DFT results

We ran PET-OMAD-S (machine-learned potential) on YInC3N6 [Cm] and found that its ΔHf is -0.39 eV per atom.
When KHBr2 [R-3m] is calculated with AM05, the C13 is 7.00 GPa, the C33 is 17.54 GPa, the C44 is 1.05 GPa, the Poisson's ratio νH in the Hill approximation is 0.407, the polycrystalline longitudinal sound velocity is 2.177 km/s and the polycrystalline shear wave velocity is 0.863 km/s.
When KSrAs [P4/nmm] (constrained to the KSrSb lattice) is calculated with LDA (remark: doubtful), the direction-averaged hole mass mh (harmonic mean) is 0.961 m_e.
We ran PET-OMat-S (machine-learned potential) on EuNiSn3 [I4mm] ((001)-plane biaxial strain: +0.8%) and found that its E(ε) − E(0) is 0.921 meV atom⁻¹ and its ⟨σ∥⟩ (tension positive) is 0.770 GPa.
When FePd3B4 [Pmm2] (↑↑↓) is calculated with r2SCAN+SOC (remark: doubtful), the relative energy ΔE (FM start = 0) is 0.864 meV per Fe atom.
When La2GaAl2Ge [P-6m2] is calculated with LDA, the average DOS within approximately ±0.2 eV of the Fermi level is 0.459 states/eV per atom.
When MoNb9 [P4/mmm] is calculated with PBEsol, the volume is 17.2 A^3/atom.
When Co6PtPd [Cm] is calculated with HSE06, the theoretical band gap is 0.00 eV.